Calculated properties

inverse spinel NiFe2O4 [Imma], Au substituting for Ni, 1 in 4 by HSE12s -> calculated widest gap in the density of states around EF 1.872 eV, calculated energy of the lowest unoccupied state relative to the highest occupied state 1.872 eV, M_tot per cell 45 μB, maximum spin magnetic moment on a single atom 4.294 μB
monoclinic Cs3F6Ir [C2/m], Ba-for-Cs substitution (6-fold site), 1 in 9 by vdW-DF-cx -> calculated widest gap in the density of states around EF 1.014 eV, calculated energy of the lowest unoccupied state relative to the highest occupied state 1.014 eV